{"compound": "YP", "space_group": "Fm-3m", "method": "AM05", "density of states within about 0.2 eV of the Fermi energy [states/eV per atom]": 0.117, "isotropic shear modulus μ (Hill approximation) [GPa]": 62.40, "aggregate Young's modulus Y (VRH) [GPa]": 152.1, "elastic stiffness coefficient c11 [GPa]": 219.1, "elastic stiffness coefficient c12 [GPa]": 25.84, "elastic stiffness coefficient c44 [GPa]": 46.22}
{"compound": "Sn3S2Se4", "space_group": "C2/m", "system": "C2/m order with 56% unlike pairs", "method": "PBE+D3(BJ)", "cell volume per atom [Å^3/atom]": 24.6}
{"compound": "La₂RuCuSb₄", "space_group": "No. 115", "system": "-0.5% biaxial strain in the (100) plane", "method": "GGA-PBE", "net magnetic moment μ [μB/atom]": 0.04}
{"compound": "CdZnO₂", "space_group": "No. 166", "method": "GGA-PBE", "K_0 [GPa]": 160}
{"compound": "Mo₃P", "space_group": "No. 121", "method": "BLYP", "density of states within about 0.4 eV of the Fermi energy [states/eV per atom]": 0.704}
{"compound": "In₄Al₂P₅Sb", "space_group": "No. 6", "method": "PBE+D3(BJ)", "remark": "doubtful: the gap is so narrow that the bands may be inverted", "directionally averaged hole effective mass (harmonic mean) [mₑ]": 0.165}
{"compound": "Fe2Pt2PdNi", "space_group": "Cm", "method": "PET-OMat-S (machine-learned potential)", "lowest q = 0 optical phonon frequency ν_opt (minus sign if imaginary) [cm^-1]": 100.0}
{"compound": "NaIn", "space_group": "No. 12", "method": "MACE-MPA-0 (machine-learned potential)", "formation enthalpy [eV per atom]": -0.10}
{"compound": "Sc3PSe7", "space_group": "R3m", "system": "at 4 GPa", "method": "PET-MAD-S 1.6 (machine-learned potential)", "cell volume per atom [Å^3/atom]": 24.3}
{"compound": "Mo₃ReS₅Se₃", "space_group": "No. 8", "system": "-1.2% biaxial strain in the (100) plane", "method": "GFN1-xTB (tight binding)", "density of states within about 0.4 eV of the Fermi energy [states/eV per atom]": 0.262}
{"compound": "PdNi3Si4", "space_group": "Pmc21", "method": "GGA-PBEsol", "remark": "doubtful: it includes the strain energy of another functional's geometry", "formation enthalpy [eV per atom]": -0.55}
{"compound": "HfSnS₄", "space_group": "No. 156", "method": "rev-vdW-DF2", "cell volume per atom [Å^3/atom]": 22.7}
{"compound": "CsCl-type AgSc", "method": "GGA-PBEsol", "density of states within about 0.2 eV of the Fermi energy [states/eV per atom]": 0.843, "mean Fermi velocity ⟨v_F⟩ [10⁵ m/s]": 4.422, "isotropic shear modulus μ (Hill approximation) [GPa]": 33.91, "aggregate Young's modulus Y (VRH) [GPa]": 90.93, "elastic stiffness coefficient c11 [GPa]": 119.4, "elastic stiffness coefficient c12 [GPa]": 83.21}
{"compound": "delafossite CuGaO₂", "method": "PET-MAD-S 1.6 (machine-learned potential)", "elastic stiffness coefficient c44 [GPa]": 36.04, "Voigt-Reuss-Hill Poisson ratio ν_VRH": 0.322, "longitudinal wave speed c_L in a polycrystal [km s⁻¹]": 6.417, "isotropic aggregate V_S [km s⁻¹]": 3.288, "Debye temperature from elastic constants [K]": 494.5}
{"compound": "HfTe2", "space_group": "P-3m1", "method": "LDA", "density of states within about 0.2 eV of the Fermi energy [states/eV per atom]": 0.305, "mean Fermi velocity ⟨v_F⟩ [10⁵ m/s]": 5.202}
{"compound": "TiS₂", "space_group": "No. 164", "system": "+1.5% uniaxial strain along [11-20]", "method": "LDA", "remark": "doubtful", "density of states within about 0.2 eV of the Fermi energy [states/eV per atom]": 0.197}
{"compound": "LiF", "space_group": "No. 225", "system": "at 7.5 GPa", "method": "r²SCAN", "temperature of fusion (T_fus) [K]": 1772, "experiment": "LiF (cubic, Fm-3m) at ambient pressure: melting point 845 °C"}
{"compound": "CoZn", "space_group": "No. 187", "system": "+1.5% biaxial strain in the (0001) plane", "method": "GGA-PBEsol", "unit cell dimension a [Å]": 2.596, "lattice parameter c [Å]": 4.061, "calculated density [g/cm^3]": 8.708, "nearest-neighbor distance averaged over all atoms [Å]": 2.524, "shortest center-to-vertex distance in the Co coordination polyhedron [Å]": 2.524, "distance from Co to its farthest first-shell neighbor [Å]": 2.596}
{"compound": "Mg₂SbTe₂", "space_group": "No. 194", "method": "PBE+D3(BJ)", "computed E_g [eV]": 0.00}
{"compound": "AuTlSeTe", "space_group": "No. 156", "system": "at 2 GPa", "method": "SCAN", "mean Fermi velocity ⟨v_F⟩ [10⁵ m/s]": 2.767}
{"compound": "Ti₂Se₂STe", "space_group": "No. 156", "method": "LDA", "cell volume per atom [Å^3/atom]": 20.9}
{"compound": "SnGeSi₂O₈", "space_group": "No. 143", "method": "r²SCAN", "CBM effective mass [mₑ]": 0.64}
{"compound": "C15b Laves phase MgCu₄Sn", "system": "at 8 GPa", "method": "GGA-PBE", "computed E_g [eV]": 0.00}
{"compound": "ε-Ti₂N", "space_group": "No. 136", "method": "GGA-PBEsol", "K_0 [GPa]": 220}
{"compound": "ZrNb₇N₈", "space_group": "No. 47", "method": "PET-OMAD-S (machine-learned potential)", "cell volume per atom [Å^3/atom]": 10.6}
{"compound": "PtCrO2", "space_group": "C2/m", "system": "+3.6% uniaxial strain along [001]", "method": "LDA", "net magnetic moment μ [μB/atom]": 0.00}
{"compound": "Al4PAs2Sb", "space_group": "Pm", "system": "+2.4% uniaxial strain along [001]", "method": "HSE", "computed E_g [eV]": 1.30}
{"compound": "D022-TiGa₃", "space_group": "No. 139", "system": "on the lattice of TiAl3", "method": "GGA-PBEsol", "density of states within about 0.2 eV of the Fermi energy [states/eV per atom]": 0.405, "mean Fermi velocity ⟨v_F⟩ [10⁵ m/s]": 4.999, "ħω_p (directional average) [eV]": 4.474, "free-carrier plasma energy in the ab plane [eV]": 4.581, "Drude plasma energy ħω_p along the c axis [eV]": 4.250, "ρ_0λ averaged over transport directions [10⁻¹⁶ Ω m²]": 14.20}
{"compound": "NaO", "space_group": "Pm-3m", "method": "PBEsol+D3(BJ)", "remark": "doubtful: it includes the strain energy of another functional's geometry", "structural energy difference relative to the P6̄2m form [meV/atom]": 467.0}
{"compound": "SiO2", "space_group": "Cmce", "method": "GGA-PBEsol", "distance from O to its farthest first-shell neighbor [Å]": 1.621}
{"compound": "Nb4CN3", "space_group": "Cmmm", "system": "+2.25% shear strain between [001] and [010]", "method": "AM05", "density of states within about 0.2 eV of the Fermi energy [states/eV per atom]": 0.401}
{"compound": "HfTi₅N₆", "space_group": "No. 12", "system": "+1.6% biaxial strain in the (010) plane", "method": "GGA-PBE", "density of states within about 0.4 eV of the Fermi energy [states/eV per atom]": 0.408}